Formula & Space group & System & Theory & Volume [Å³/atom] \\
\hline
KZn2AlS4 & I-42m & - & r2SCAN & 22.1 \\
AuIrSe2 & R-3m & - & N12 & 22.0 \\
W2IrRh5 & Amm2 & - & PET-OMat-S (machine-learned potential) & 14.4 \\
MgHgBe2Te4 & P3m1 & - & PBEsol & 27.6 \\
Mg3ZnO4 & P4/nmm & -2.25% biaxial strain in the (001) plane & vdW-DF-cx & 9.4 \\
Ir3Rh & Pm-3m & - & N12 & 14.0 \\
WNbC2 & R3m & - & HSE06 & 10.7 \\
ZrSHCl & R3m & - & rVV10 & 17.3 \\